Calculated properties

At the r2SCAN level, La₃AmZr₄O₁₄ (lanthanum americium zirconium oxide) (space group No. 166) shows a valence-band effective DOS at 300 K of 1.1e+21 cm^-3, a valence-band separation Ev1 − Ev2 within the VBM spin channel of 0.18 eV and a separation of the valence-band edges of the two spin channels of 1.89 eV.
According to r²SCAN+rVV10, K₂TlNpCl₆ (potassium thallium neptunium chloride) (space group No. 14) has a valence-band effective DOS at 300 K of 7.4e+20 cm^-3, a valence-band separation Ev1 − Ev2 within the VBM spin channel of 0.00 eV and a separation of the valence-band edges of the two spin channels of 2.16 eV.